DFT results

amorphous In-Ga-Zn oxide (In:Ga:Zn = 10:1:1), O atom (bonded to 4 In; 2.56 Å from the defect) at an O vacancy holding one H (charge -1; as H on metal; the missing O was bonded to 4 In; nearest metals In at 2.0 Å, In at 2.0 Å, In at 2.5 Å, In at 2.5 Å and Zn at 3.4 Å) by r2SCAN (remark: such values missed their lab check; a learned potential made the glass; it may ionize in a larger cell; metals trap two of the electrons, and in HSE06 such forms are almost never as stable as charge +1) -> C_Q(¹⁷O) -2.09 MHz, electric-field-gradient (EFG) asymmetry η 0.44
wurtzite AlN [P6_3mc], B_Al–B_Al pair, q = +1, point group C1 by HSE06 at r2SCAN's lattice -> avg. B–N separation (3 N neighbours, B of the defect nearer to its closest N) 1.523 Å, mean B–N distance over 3 neighbors of the defect B with the longer nearest-N distance 1.632 Å